First-principles data

| Crystal | Symmetry | System | Theory | Remark | Result |
|---|---|---|---|---|---|
| chalcopyrite-type ZnSnSb₂ | - | O dopant on a Sb site (O_{Sb}), at the allowed chemical potentials that minimize its formation energy | r2SCAN+rVV10 with HSE06 band edges | - | ΔHf (EF = E_VBM + Eg/2) 2.03 eV |
| zinc-blende AlAs | F-43m | Si on Al's site next to interstitial H | HSE06 | shallow levels aren't counted | upper limit of the stable charge-state range 2 e; most negative stable charge state 0 e |